Simulation summary

Crystal & Symmetry & Functional & Magnetic moment [μB/atom] \\
\hline
Mg2Ti2Se5 & C2/c & r²SCAN+rVV10 & 0.00 \\